When ScTi9N9 in P-1, #2 is calculated with r2SCAN meta-GGA, the elongation of the crystal's equilibrium form is 1.01, the Wulff shape flatness is 1.01, the percentage of total facet area from the dominant form in the equilibrium morphology is 34 %, the weighted surface energy γ̄ (Wulff shape) is 1.561 J m⁻², the ΔEf (5 nm particle) is -1.752 eV/atom and the sphericity of the Wulff shape is 0.81. When CrB-type VB is calculated with r2SCAN meta-GGA, the elongation of the crystal's equilibrium form is 1.05, the Wulff shape flatness is 1.03, the percentage of total facet area from the dominant form in the equilibrium morphology is 53.4 %, the weighted surface energy γ̄ (Wulff shape) is 3.77 J m⁻², the ΔEf (5 nm particle) is -0.647 eV/atom and the sphericity of the Wulff shape is 0.93. We ran r2SCAN meta-GGA on Ba3MgNb2O9 in P-3m1, #164 and found that its elongation of the crystal's equilibrium form is 1, its Wulff shape flatness is 1.27, its percentage of total facet area from the dominant form in the equilibrium morphology is 53 %, its weighted surface energy γ̄ (Wulff shape) is 1.05 J m⁻², its ΔEf (5 nm particle) is -3.100 eV/atom and its sphericity of the Wulff shape is 0.93. When stannite Cu2ZnSiTe4 is calculated with r²SCAN+rVV10, the elongation of the crystal's equilibrium form is 1, the Wulff shape flatness is 1.07, the percentage of total facet area from the dominant form in the equilibrium morphology is 41 %, the weighted surface energy γ̄ (Wulff shape) is 0.55 J m⁻², the ΔEf (5 nm particle) is -0.093 eV/atom and the sphericity of the Wulff shape is 0.95. When Ba5In4Bi5 in P4nc, #104 is calculated with r²SCAN+rVV10 (remark: with most of the surface rearranged), the elongation of the crystal's equilibrium form is 1, the Wulff shape flatness is 1.13, the percentage of total facet area from the dominant form in the equilibrium morphology is 29 %, the weighted surface energy γ̄ (Wulff shape) is 0.60 J m⁻², the ΔEf (5 nm particle) is -0.682 eV/atom and the sphericity of the Wulff shape is 0.97. When Zr2Se2S in C2/m, #12 is calculated with r²SCAN+rVV10, the elongation of the crystal's equilibrium form is 1.13, the Wulff shape flatness is 1.118, the percentage of total facet area from the dominant form in the equilibrium morphology is 32 %, the weighted surface energy γ̄ (Wulff shape) is 0.71 J m⁻², the ΔEf (5 nm particle) is -1.553 eV/atom and the sphericity of the Wulff shape is 0.87. We ran r²SCAN+rVV10 on Y4BeI5 in C2/m, #12 and found that its elongation of the crystal's equilibrium form is 2.24, its Wulff shape flatness is 1.295, its percentage of total facet area from the dominant form in the equilibrium morphology is 45 %, its weighted surface energy γ̄ (Wulff shape) is 0.33 J m⁻², its ΔEf (5 nm particle) is -1.054 eV/atom and its sphericity of the Wulff shape is 0.77. We ran r²SCAN+rVV10 on La5Te4I in R-3m and found that its elongation of the crystal's equilibrium form is 1, its Wulff shape flatness is 1.268, its percentage of total facet area from the dominant form in the equilibrium morphology is 62 %, its weighted surface energy γ̄ (Wulff shape) is 0.60 J m⁻², its ΔEf (5 nm particle) is -1.528 eV/atom and its sphericity of the Wulff shape is 0.86.